Calculations on vanadium on the Ti site in macedonite (lead titanate) (1 of 8 replaced) with r2SCAN yield a net magnetic moment of the simulation cell (spin only) of 1 μ_B and a maximum spin magnetic moment on a single atom of 0.751 μ_B.

With r2SCAN, we obtain for H on the O site (next to 1 V) in cubic zirconium vanadate (space group #205) (1 of 28 replaced) a computed HOMO-LUMO gap of 0.333 eV.

With PBEsol, we obtain for P on the Sb site in YSbS3 (space group #11) (1 of 6 replaced) a computed widest DOS gap near the Fermi level E_F of 0.737 eV and a computed HOMO-LUMO gap of 0.737 eV.

With r2SCAN, we obtain for Ti3W (space group #63) a formation energy from the elements of 0.06 eV atom⁻¹.